- ordered Tl2Cd0.75Zn2.25Te4 (space group P1): r2SCAN meta-GGA calculated bandgap energy 1.55 eV
- Ir3Ga3Ge4 (space group Im-3m): r2SCAN meta-GGA photon-energy span of the hyperbolic band 0.00 eV, chroma C* 10, lightness in CIE L*a*b* colour space 66, a* (redness/greenness) 10, CIE 1976 colour parameter b* -1, minimum plasma energy over polarizations 3.43 eV
- AgB3Mg2 (space group P-3m1): r2SCAN meta-GGA shear modulus of elasticity 81 GPa, Young's modulus E 197 GPa
- Ba3NiO5Sr (space group P4/nmm): r2SCAN+U formation energy from the elements -2.53 eV/atom